Computed values

compound, symmetry, case, theory, volume that one added B atom takes up [Å³], change of the cell's net moment with one B atom added [μB]
tetragonal hafnium tantalum nitride (HfTa2N), No. 129, point defect B_i, DFT-r2SCAN, 6.5, 0.00
rhombohedral intermetallic MgCu5, No. 155, point defect B_i, DFT-r2SCAN, 10.4, 0.00
inverse spinel zinc orthostannate, No. 74, point defect B_i, DFT-r2SCAN, 23.3, 0.00
ZnTi6N4, Cmcm, interstitial B, DFT-r2SCAN, 12.3, 0.00